Crystal  Case  Method  Remark  Result
amorphous SiO2 with 4.1 OH per nm²  reaction [C6H4N3]* + HfCp(NMe2)3 → NMe2* + [C6H4N3]Hf(C5H5)(NMe2)2 (HfCp(NMe2)3 = (cyclopentadienyl)tris(dimethylamido)hafnium) at a full inhibitor layer of benzotriazole (bound by benzotriazole + OH* → C6H4N3* + H2O; 2.1 per nm²), 1.45 nm² cell  ωB97M-V//r2SCAN+rVV10  not checked against measurements; an unconfirmed saddle; one patch of a glass that a learned potential made; the slab has a lower form  TS energy relative to separated reactants -0.14 eV; Ea from the adsorbed state 0.99 eV
fluorinated β-Ga₂O₃(010), θ(F) = 11.6 nm⁻²  reaction Ga(OCH3)* + F* + CH3OH(g) → Ga(OCH3)2* + HF(g) at a top Ga atom (originally bonded to 3 F and 2 O), 1.37 nm² slab cell  RPBE//r2SCAN+rVV10  not checked against measurements; the surface is metastable, as it has a lower form  ΔE of ligand uptake 0.25 eV